{"compound": "Ga dangling bond back-bonded to three N atoms near the SiO2/GaN(1-100) interface", "system": "0.7 Å into the GaN from interface 1, total charge +1, reaction: Ga-H + H on an anion → bare Ga + H2", "method": "HSE06 hybrid DFT", "remark": "one path at one site in one model; the H2 is bound to the site; not checked against measurements", "initial-state energy relative to an isolated neutral dangling bond, gas-phase H2 and a hole at the valence-band maximum of GaN [eV]": -3.06, "ΔE of the transition state vs. lone neutral DB, free H2 and one hole at E_VBM(GaN) [eV]": -2.79, "E_FS relative to isolated DB⁰ + H2(g) + h⁺ at the GaN VBM [eV]": -2.84}